- Ga4SbP3 [Pmn21]: r2SCAN+rVV10 calculated electronic band gap 1.21 eV